Computed values

Compound	Space group	System	Theory	Remark	Result
TiNbW4N6	Pmm2	C substituting for N (site 1 of 4), 1 in 12	r²SCAN	-	substitution energy 0.34 eV
Nb5W	Cmmm	neutral Nb vacancy (next to 8 Nb), 24-atom cell, W-rich	r2SCAN+SOC	-	defect formation energy 2.93 eV
Cs2IrOCl5	Cmcm	N substituting for O, 1 in 4	DFT-LDA	doubtful: the moment doesn't fit the electron count, so bands are partly filled on this k-mesh	net spin moment of the cell 6.827 μB; largest spin moment on one atom 0.903 μB
AuB24Si7	P1	middle pair	r²SCAN	-	calculated gap between filled and empty levels 0.086 eV
α-PbCl2-type F2Mn	-	neutral missing fluorine atom (VF) (3-fold site), 24-atom simulation cell, Mn-rich chemical potentials	GGA-PBEsol	not the ground state	defect formation energy 1.65 eV
BiPSc2	R3m	(11-20) surface plane, slab thickness = 5.6 Å	HSE	doubtful: it includes the strain energy of another functional's geometry	surface energy 1.14 J/m²
GaMgNiSr	R3m	(11-20) surface plane, slab thickness = 4.2 Å	HSE	doubtful: it includes the strain energy of another functional's geometry	surface energy 0.80 J/m²
Cu4O4S3SeY4	I4mm	-	DD-RSH-CAM	-	calculated band gap 3.23 eV